[r2SCAN+SOC] cubic MgScRhPd (110) (space group F-43m), t_film = 8.9 Å: surface energy σ = 1.48 J/m²
[PET-OMat-S (machine-learned potential)] hexagonal LuFe2 (space group P6_3/mmc), H(i)^× center, supercell of 36 atoms, under iron-rich conditions: E_f = -0.10 eV
[HSE] monoclinic Mg3Se2Te (010) (space group Cc), t_film = 19.4 Å: avg. NN distance rNN = 2.591 Å, slab thickness between the outermost nuclei = 17.76 Å, shortest nearest-neighbor distance = 2.489 Å
[N12] MnRuCoSn (space group F-43m), (110) surface, 8.6 Å film (remark: doubtful: it includes the strain energy of another functional's geometry): surface energy σ = 2.00 J/m²
[r²SCAN] rhombohedral NaAg2BiBr6 (space group R3), H(i)^× center, 30-atom cell, chemical potentials of the pure elements: E_f = 1.91 eV
[r²SCAN] zinc-blende AlP, Ir(Al) center, substituted fraction x = 1/27: calculated energy of the lowest unoccupied state relative to the highest occupied state = 0.000 eV
[SCAN+rVV10] spinel Mg2VO4, Nb(V) center, substituted fraction x = 1/4: average DOS within approximately ±0.4 eV of the Fermi level = 0.215 states/eV per atom, spin polarization ratio near the Fermi energy = 99.99 %, net spin magnetization integrated over the cell = 4 Bohr magnetons, largest single-site spin moment (m_max) = 1.286 Bohr magnetons
[PET-OMat-S (machine-learned potential)] hexagonal MgY2N (space group P6_3/mmc), Cd(Mg) center, substituted fraction x = 1/8: substitution energy = -0.41 eV
[BEEF-vdW] tetragonal NiAuSn4 (space group P4/mmm), Sn(Au)^× center, 24-atom supercell: average DOS within approximately ±0.4 eV of the Fermi level = 0.480 states/eV per atom
[MACE-MPA-0 (machine-learned potential)] rhombohedral IrRh2NiAl4 (space group R-3m): atomic volume = 13.3 Å^3/atom
[HISS] monoclinic Ca6SeTe5 (010) (space group C2/m), t_film = 13.2 Å: E_vac − E_VBM = 5.11 eV
[HISS] tetragonal RuPtNi2 (100) (space group I-4m2), t_film = 3.6 Å: average DOS within approximately ±0.2 eV of the Fermi level = 0.260 states/eV per atom, spin polarization ratio near the Fermi energy = -14.02 %, largest single-site spin moment (m_max) = 2.437 Bohr magnetons
[r²SCAN] tetragonal TaNi4Al5 (space group P4/mmm): average DOS within approximately ±0.2 eV of the Fermi level = 0.370 states/eV per atom
[r2SCAN+D3(BJ)] Sn5S6Se4 (space group P-3m1), neutral S interstitial, 45-atom cell: largest displacement magnitude among host-lattice atoms = 1.683 Å
[GGA-PBEsol] monoclinic YMoN3 (space group P2_1/m): calculated direct band gap = 1.242 eV
[GGA-PBEsol] tetragonal MgZnS2 (space group P-4m2), Cu(Mg) center, substituted fraction x = 1/8: net spin magnetization integrated over the cell = 0.973 Bohr magnetons, largest single-site spin moment (m_max) = 0.320 Bohr magnetons